Task: estimate the transition-state theory on r²SCAN+rVV10 (no better than guessing on published processes) result for the initial uptake of AlCl3 after the inhibitor aniline (100 Pa; a full layer wherever it stays) on bare W(110) surface relative to amorphous SiO2 with 4.1 OH nm⁻² (precursor at 10 Pa) (remark: this method missed its lab check on sticking probabilities; first steps on ideal surfaces, not a film's selectivity; one patch of a glass that a learned potential made; the reference surface relaxed to a lower form; the slab has a lower form; this approach missed its lab check on selectivity; uptake on SiO2 may be too high; uptake on W(110) may be too high).
Answer: log10 of the uptake rate on W(110) over that on SiO2 (150 °C) 0.0, log10 of the uptake rate on W(110) over that on SiO2 (250 °C) 0.0 and log10 of the uptake rate on W(110) over that on SiO2 (350 °C) 0.0